MgHgZn2Se2S2 in No. 8 by PBEsol → atomic volume 23.1 Å³ per atom
Ir2PtCu in P4/mmm by SevenNet-l3i5 (machine-learned potential) → atomic volume 14.1 Å³ per atom
Ag3CrH6 in No. 12 by HSE06 → atomic volume 10.0 Å³ per atom
NbHfPt2S8 in C2/m by r²SCAN+rVV10 → atomic volume 19.9 Å³ per atom